DFT results

crystal; symmetry; case; method; result
SiO₂ (silicon dioxide); P2₁, monoclinic; (100) surface, 8.7 Å thin film; PBEsol; "mean nearest-neighbour distance 1.620 Å; slab thickness between the outermost nuclei 5.415 Å; shortest interatomic contact 1.594 Å"
TlGaSeTe; P3̄m1, trigonal; free-standing 2D crystal, 2L; PBE+D3(BJ); "mean nearest-neighbour distance 2.664 Å; geometric thickness (center to center of the outermost atoms) 13.62 Å; mean interlayer distance 8.596 Å"
BaCd₂P₂; P3̄m1, trigonal; (101̄1) surface, 6.9 Å thin film; r2SCAN; "mean nearest-neighbour distance 2.725 Å; slab thickness between the outermost nuclei 4.280 Å; shortest interatomic contact 2.580 Å"
rock-salt lead(II) selenide; Fm3̄m, cubic; (110) surface, 10.9 Å thin film; PBE; "mean nearest-neighbour distance 2.988 Å; slab thickness between the outermost nuclei 8.661 Å; shortest interatomic contact 2.939 Å"
HfMoSi; Pnma, orthorhombic; (001) surface, 8.1 Å thin film; PBEsol; "mean nearest-neighbour distance 2.561 Å; slab thickness between the outermost nuclei 6.450 Å; shortest interatomic contact 2.479 Å"
VSnS₄; C2/m, monoclinic; free-standing 2D crystal, layer count 1; PBE+D3(BJ); "mean nearest-neighbour distance 2.415 Å; geometric thickness (center to center of the outermost atoms) 2.896 Å; unit cell dimension a 3.427 Å; lattice parameter b 6.226 Å"
WMoS₂Se₂; Cm, monoclinic; free-standing 2D crystal, 2L; PBE+D3(BJ); "mean nearest-neighbour distance 2.443 Å; geometric thickness (center to center of the outermost atoms) 9.697 Å; mean interlayer distance 6.241 Å"
MnNiAlSi; F4̄3m, cubic; (110) surface, 4.0 Å thin film; PBE; "mean nearest-neighbour distance 2.423 Å; slab thickness between the outermost nuclei 2.611 Å; shortest interatomic contact 2.377 Å"
ordered Sc₀.₈In₀.₂N; C2/m, monoclinic; (100) surface, 9.2 Å thin film; PBEsol; "mean nearest-neighbour distance 2.070 Å; slab thickness between the outermost nuclei 7.897 Å; shortest interatomic contact 1.995 Å"
NiSi (nickel monosilicide); Pmmn, orthorhombic; (010) surface, 9.8 Å thin film; PBEsol; "mean nearest-neighbour distance 2.310 Å; slab thickness between the outermost nuclei 8.149 Å; shortest interatomic contact 2.263 Å"
ordered HfSe₀.₇₅S₁.₂₅; Cm, monoclinic; free-standing 2D crystal, layer count 1; PBE+D3(BJ); "mean nearest-neighbour distance 2.574 Å; geometric thickness (center to center of the outermost atoms) 3.265 Å; unit cell dimension a 7.329 Å; lattice parameter b 12.69 Å"
hydrophilite (calcium chloride); -; (010) surface, 16.2 Å thin film; r2SCAN; "mean nearest-neighbour distance 2.716 Å; slab thickness between the outermost nuclei 15.33 Å; shortest interatomic contact 2.657 Å"
L10 NiMn; P4/mmm, tetragonal; (110) surface, 10.2 Å thin film; PBE; "mean nearest-neighbour distance 2.486 Å; slab thickness between the outermost nuclei 8.289 Å; shortest interatomic contact 2.417 Å"
B₃P₂Sb; P3m1, trigonal; (112̄0) surface, 5.1 Å thin film; PBE; "mean nearest-neighbour distance 1.974 Å; slab thickness between the outermost nuclei 4.248 Å; shortest interatomic contact 1.884 Å"
NbMo₂; Fmmm, orthorhombic; (100) surface, 7.9 Å thin film; PBEsol; "mean nearest-neighbour distance 2.558 Å; slab thickness between the outermost nuclei 6.252 Å; shortest interatomic contact 2.428 Å"
MnFeB₂; Pmc2₁, orthorhombic; (010) surface, 8.1 Å thin film; PBEsol; "mean nearest-neighbour distance 1.922 Å; slab thickness between the outermost nuclei 6.869 Å; shortest interatomic contact 1.704 Å"
chalcopyrite Ga2PAs; I-42d; (110) surface, 5.9 Å film; PBEsol; "mean nearest-neighbour distance 2.365 Å; slab thickness between the outermost nuclei 4.492 Å; shortest interatomic contact 2.321 Å"
WMoS4; -; sheet; PBEsol; "mean nearest-neighbour distance 2.402 Å; geometric thickness (center to center of the outermost atoms) 3.462 Å; unit cell dimension a 3.144 Å; lattice parameter b 5.655 Å; S–neighbour distance averaged over the 3 closest atoms 2.425 Å"
Ba₂PCl; R3̄m, rhombohedral; (112̄0) surface, 9.1 Å thin film; LDA; "mean nearest-neighbour distance 3.015 Å; slab thickness between the outermost nuclei 6.641 Å; shortest interatomic contact 2.996 Å"
ScInSe₃; P3m1, trigonal; free-standing 2D crystal, layer count 1; PBE+D3(BJ); "mean nearest-neighbour distance 2.584 Å; geometric thickness (center to center of the outermost atoms) 6.688 Å; unit cell dimension a 3.972 Å"
Rh₂S₃ (rhodium sesquisulfide); -; slab model of the (0001) surface, about 8 Å thick, with aluminum in place of the outermost rhodium; PBE; "mean nearest-neighbour distance 2.331 Å; geometric thickness (center to center of the outermost atoms) 5.370 Å; nearest-neighbour distance from a substitution site to the rest of the slab 2.295 Å"
YAg₂; I4/mmm, tetragonal; (100) surface, 3.6 Å thin film; LDA; "mean nearest-neighbour distance 2.808 Å; slab thickness between the outermost nuclei 2.135 Å; shortest interatomic contact 2.783 Å"
ScB2; -; (11-20) film, about 8 Å thick, with Mg for the outermost Sc; PBEsol; "mean nearest-neighbour distance 1.941 Å; geometric thickness (center to center of the outermost atoms) 6.300 Å; nearest-neighbour distance from a substitution site to the rest of the slab 2.516 Å"
In4AlP2As3; C2; (100) surface, 9.4 Å film; PBEsol; "mean nearest-neighbour distance 2.517 Å; slab thickness between the outermost nuclei 9.181 Å; shortest interatomic contact 2.373 Å"
CaN₂ (calcium diazenide); I4/mmm, tetragonal; (100) surface, 5.3 Å thin film; r2SCAN; "mean nearest-neighbour distance 1.628 Å; slab thickness between the outermost nuclei 3.834 Å; shortest interatomic contact 1.192 Å"
fcc copper; -; (001) surface, 7.1 Å thin film; PBEsol; "mean nearest-neighbour distance 2.501 Å; slab thickness between the outermost nuclei 5.303 Å; shortest interatomic contact 2.501 Å"
Sn2GeSeTe2; P3m1; (11-20) surface, 8.5 Å film; r2SCAN; "mean nearest-neighbour distance 2.772 Å; slab thickness between the outermost nuclei 6.595 Å; shortest interatomic contact 2.601 Å"
zinc-blende gallium(III) nitride; -; (110) surface, 9.6 Å thin film; PBE; "mean nearest-neighbour distance 1.925 Å; slab thickness between the outermost nuclei 8.107 Å; shortest interatomic contact 1.862 Å"
C54 titanium disilicide; Fddd, orthorhombic; (010) surface, 8.3 Å thin film; PBE; "mean nearest-neighbour distance 2.515 Å; slab thickness between the outermost nuclei 7.169 Å; shortest interatomic contact 2.502 Å"
ordered Ga₀.₅Al₀.₅Sb; Cm, monoclinic; (010) surface, 5.6 Å thin film; PBE; "mean nearest-neighbour distance 2.866 Å; slab thickness between the outermost nuclei 3.554 Å; shortest interatomic contact 2.807 Å"
Mn2AlSb; P21; (100) surface, 14.8 Å film; PBE; "mean nearest-neighbour distance 2.564 Å; slab thickness between the outermost nuclei 13.87 Å; shortest interatomic contact 2.525 Å"
orthorhombic lithium magnesium nitride; -; (001) surface, 10.0 Å thin film; PBEsol; "mean nearest-neighbour distance 2.012 Å; slab thickness between the outermost nuclei 9.310 Å; shortest interatomic contact 1.802 Å"